amorphous Ga-Zn mixed oxide with a molar Ga-to-Zn ratio of 1:2, Zn atom (bonded to 4 O; 3.77 Å from the defect) at an O vacancy holding two H (charge 0; as two H on metals; the missing O was bonded to 4 Zn; nearest metals Zn at 1.6 Å, Zn at 1.8 Å, Zn at 2.3 Å, Zn at 2.6 Å and Zn at 3.4 Å) by r²SCAN (remark: such values missed their lab check; a learned potential made the glass) → C_Q(⁶⁷Zn) -25.0 MHz, quadrupolar asymmetry parameter ηQ 0.71
amorphous indium gallium zinc oxide with an atomic ratio of In:Ga:Zn = 3:1:2, O atom (bonded to 1 In, 1 Ga and 1 Zn; 2.95 Å from the defect) at an O vacancy (charge 0; the missing O was bonded to 3 In and 1 Ga; nearest metals In at 1.5 Å, Ga at 1.8 Å, In at 2.3 Å, In at 2.4 Å and Zn at 3.0 Å) by LAK on r2SCAN geometries (remark: such values missed their lab check; a learned potential made the glass; it may ionize in a larger cell) → ¹⁷O C_Q 5.56 MHz
dehydrated amorphous SiO2 with strained, exposed Si sites and 1.4 free OH/nm², surface O atom (bonded to 2 Si, and to Hf of the adsorbate; 0.5 Å below the adsorbate-free surface's top heavy atom) beside intact adsorbed HfCp2Cl2, surface coverage 0.69 nm⁻² by r2SCAN on r2SCAN+rVV10 geometries (remark: one small patch, and a learned potential made the glass; the surface is metastable, as it has a lower form) → Bader effective charge of oxygen in the ground state -1.53 e, Q_Bader of O (final state, incl. core-hole charge) -0.92 e
wurtzite AlN [P63mc], Mn on Al's site, net spin 2 μB at charge +2 and 3 μB at charge +1 by DD-r2SCAN (remark: such values missed their lab check) → vertical emission energy for radiative electron capture at charge state +2 4.77 eV, Franck-Condon photoionization energy for electron release from charge +1 6.43 eV, Eem for hole capture at q = +1 (vertical, if radiative) 0.22 eV, vertical photoionisation energy for hole release from charge state +2 1.88 eV
HfB2 [P6/mmm], Cl trapped at a vacancy of Hf by r²SCAN (remark: not checked against measurements) → log10 of the vacancy concentration per host atom required to trap 50% of the Cl at 100 °C -103.7, log10 of the vacancy concentration per host atom required to trap 50% of the Cl at 400 °C -58.0, log10 of the vacancy concentration per host atom required to trap 50% of the Cl at 800 °C -36.8
tetragonal (P42/nmc) HfO2 with La on 12.5% of the cation sites and compensating vacancies on 3.12% of the O sites, with the dopants filling adjacent cation planes in turn, normal to the polar phase's a axis, stress-free, Hf28La4O62 cell by r2SCAN+rVV10 (remark: not checked against measurements; the tetragonal cell is distorted, and is tetragonal only on average) → K_VRH 159 GPa, isotropic aggregate shear modulus, (GV + GR)/2 49 GPa
O vacancy with added NH near the interface of SiO2 on Si0.5Ge0.5(001) strained to Si, depth in Si0.5Ge0.5 = 0.3 Å, relative to interface 1 by HSE (remark: one site in one model; not checked against measurements) → energy of the passivation reaction with N2 and H2 molecules as atom reservoirs, Fermi level at the mid-gap of Si0.5Ge0.5, exothermic < 0 -2.62 eV, passivation reaction energy (negative if exothermic) from NH3, releasing H2 (Fermi level at mid-gap of Si0.5Ge0.5) -1.51 eV
amorphous In-Ga mixed oxide with a molar In-to-Ga ratio of 1:2, O atom (bonded to 2 In and 1 Ga; 3.46 Å from the defect) at an O vacancy with one H 2.7 Å away (charge -1; as H on metal; the missing O was bonded to 1 In and 2 Ga; the metals nearest to the vacant site are Ga at 0.8 Å, In at 2.3 Å, Ga at 2.8 Å, Ga at 3.2 Å and Ga at 3.5 Å) by HSE06 on r2SCAN geometries (remark: such values missed their lab check; a learned potential made the glass; metals trap two of the electrons, and in HSE06 such forms are almost never as stable as charge +1) → ¹⁷O C_Q 4.36 MHz
hydroxylated α-Al2O3(1-102), with 4.1 terminal OH and 4.1 bridging OH per nm², S atom (in C2H5S; bonded to C, and to Al of the surface; accepting 2 H bonds from O) of reacted EtSH (split into C2H5S (on Al) and H (on O)), coverage 0.82 per nm² by r2SCAN+rVV10 (remark: other products may be lower) → internuclear distance of the sulfur-carbon bond 1.84 Å, distance from adsorbate S to the bonded surface Al atom 2.38 Å, minimum H···A hydrogen-bond distance with this atom as acceptor A and O as donor 1.82 Å, Δz above the uppermost heavy atom of the adsorbate-free surface 0.7 Å
Si vacancy near the SiO2/4H-SiC(1-100) interface, on the 4H-SiC side, 3.7 Å from interface 1, site with 4 C nearest neighbors by HSE (remark: one site in one model; the defect moves or rebonds away from this site; this method missed its lab check) → isotropic C-13 hyperfine coupling of the atom with the most spin at charge state 0 59.4 MHz
In at the Mo(110)/Si-terminated 3C-SiC(111) coincidence interface, Γ = 1/0.84 atoms/nm², 6:5 interface supercell, twisted by 19.5°, SiC lattice strained 2.3% and 0.2% by r²SCAN (remark: this method missed its lab check; an idealized interface, with no sites tried inside the SiC) → Rice-Wang change in work of separation per solute atom, solute on the Mo fracture surface (negative if embrittling) -2.24 eV, change in work of separation per unit area (solute on the Mo fracture surface) -0.43 J m⁻²
CoCl2_ad on the CoAl(110) facet terminated by both Al and Co and already bearing C2H5 at a surface density of 5.5 nm⁻², simulation cell of 0.91 nm² in the surface plane by rev-vdW-DF2 (remark: the layer rearranges into a higher form than its reference, and a lower one may exist; the search may have missed a lower arrangement of the layer) → shortest adsorbate-to-substrate Co–Al bond distance 2.33 Å, shortest adsorbate-surface Co-Co bond length 2.43 Å, shortest adsorbate-to-substrate Cl–Co bond distance 2.28 Å, longest Co-Cl bond length in the adsorbate 2.19 Å